According to r²SCAN+D3(BJ)-ATM, a neutral Ba vacancy in LiBa4Ta3O12 (space group Im-3m) (40-atom cell, from the pure elements) has an energy of formation of 9.90 eV.
At the r²SCAN level, a germanium-for-titanium substitution in AlB2-type TiB₂ (space group P6/mmm) (1-in-8 replacement) shows a near-Fermi-level density of states (DOS, window half-width ≈ 0.4 eV) of 0.217 states/eV per atom.
According to GGA-PBEsol, tetragonal VPt₆Pd (space group P4/mmm) has a near-Fermi-level density of states (DOS, window half-width ≈ 0.4 eV) of 1.078 states/eV per atom.
According to PET-OMat-S (machine-learned potential), monoclinic FePd₃Cu (space group C2/m) has a bulk elastic modulus of 177 GPa.
At the vdW-DF2 level, tetragonal Ba₂CaCu₂ZnO₆ (space group P4/mmm) shows a near-Fermi-level density of states (DOS, window half-width ≈ 0.4 eV) of 0.124 states/eV per atom.
At the rVV10 level, a 2D sheet of hexagonal TeAsCl (space group P6₃mc) (2L) shows an energy of cleavage of 0.63 J/m2.
At the MACE-MPA-0 (machine-learned potential) level, orthorhombic UCoGe (space group Pnma) shows a V/N of 17.1 Å3/atom.
At the SCAN+rVV10 level, a monoclinic Zr₂RhAu₆(010) slab (space group C2/m) (d_slab = 7.7 Å) shows a theoretical band gap of 0.00 eV.
At the PBEsol+DMFT level, CuMnGaS3 (space group P1) shows a largest paramagnetic-state d-shell local moment at long times of 4.723 Bohr magnetons and a largest instantaneous d-shell magnetic moment of 4.753 Bohr magnetons.
According to r²SCAN, a film, in (100) orientation, of KAgF₅ (about 13 Å thick, orientation given in the ordered crystal's axes, with chlorine in place of the outermost fluorine) has a near-Fermi-level density of states (DOS, window half-width ≈ 0.2 eV) of 0.187 states/eV per atom.
According to LDA, an oxygen-for-fluorine substitution (site 2 of 6) in a sheet of ZnBi₂F₁₂ (8.33% O substitution) has a net μ_spin per cell of 1 Bohr magnetons.
At the r²SCAN level, the (001) surface of BaPdZn2 (space group Cmcm) (11.3 Å film) shows an E_vac − E_F of 3.46 eV.